## tetragonal V2MoAu (P4/mmm, No. 123), constrained to the Ti2MoAu lattice
PET-MAD-S 1.6 (machine-learned potential) results
lowest zone-center optical phonon frequency (negative if imaginary): 91.94 cm^-1

## V2Se3Te (P-6m2)
rVV10 results
lowest zone-center optical phonon frequency (negative if imaginary): 14.40 cm^-1

## hexagonal CrP2 (P63/mmc, No. 194)
optB88-vdW+U results
lowest zone-center optical phonon frequency (negative if imaginary): 108.3 cm^-1

## MgScCu2 (Fm-3m), -1% biaxial strain in the (111) plane
r2SCAN results
lowest zone-center optical phonon frequency (negative if imaginary): 95.02 cm^-1

## KScSe2 (P-3m1)
r2SCAN+D3(BJ) results
lowest zone-center optical phonon frequency (negative if imaginary): 99.29 cm^-1
one-third of the trace of the high-frequency dielectric tensor: 5.774
direction-averaged n(0): 2.403
birefringence (n_e − n_o): -0.434

## cubic TiAgAl2 (Fm-3m, No. 225)
EAM (force field) results
lowest zone-center optical phonon frequency (negative if imaginary): 129.8 cm^-1

## tetragonal NiCu4 (I4/m, No. 87)
r2SCAN results
lowest zone-center optical phonon frequency (negative if imaginary): 168.2 cm^-1

## tetragonal V4Pd (I4/mmm, No. 139)
r2SCAN results
lowest zone-center optical phonon frequency (negative if imaginary): 84.73 cm^-1

## Ba2MgCdZn2Se6 (C2/m), -1.6% biaxial strain in the (010) plane
PBEsol results
lowest zone-center optical phonon frequency (negative if imaginary): 39.67 cm^-1
one-third of the trace of the high-frequency dielectric tensor: 7.247
direction-averaged n(0): 2.692

## orthorhombic RuPt5 (Cmmm, No. 65)
PET-OMat-S (machine-learned potential) results
lowest zone-center optical phonon frequency (negative if imaginary): 92.27 cm^-1

## SrCaHf2N4 (P4mm)
HSE06 results
lowest zone-center optical phonon frequency (negative if imaginary): -60.21 cm^-1

## tetragonal CaNiAlSi2 (I-4m2, No. 119), constrained to the CaPdAlSi2 lattice
r2SCAN results
lowest zone-center optical phonon frequency (negative if imaginary): 87.24 cm^-1

## cubic AuAl (P213, No. 198), constrained to the PdAl lattice
PBEsol results
lowest zone-center optical phonon frequency (negative if imaginary): 62.34 cm^-1

## tetragonal ScAgTe2 (P-421m, No. 113)
AM05 results
lowest zone-center optical phonon frequency (negative if imaginary): 46.16 cm^-1

## tetragonal YCuOTe (P4/nmm, No. 129)
SevenNet-0 (machine-learned potential) results
lowest zone-center optical phonon frequency (negative if imaginary): 47.91 cm^-1

## Fr2ZnCdI6 (P-3m1)
r2SCAN results
lowest zone-center optical phonon frequency (negative if imaginary): 21.61 cm^-1
one-third of the trace of the high-frequency dielectric tensor: 3.811
direction-averaged n(0): 1.952
birefringence (n_e − n_o): 0.070